{"formula": "ordered Sn₀.₂₅Si₀.₇₅", "sg": "Imm2, No. 44", "xc": "GFN1-xTB (tight binding)", "lowest zone-centre optic mode frequency (negative when imaginary) [cm-1]": 36.07}